Simulation summary

r²SCAN predicts that a neutral vacancy on the Mn sublattice in BiMnK (P4/nmm) (24-atom cell) (remark: doubtful: the moment doesn't fit the electron count, so bands are partly filled on this k-mesh) has a theoretical widest band gap in the vicinity of the Fermi level of 0.422 eV and a theoretical E_gap (HOMO-LUMO) of 0.000 eV.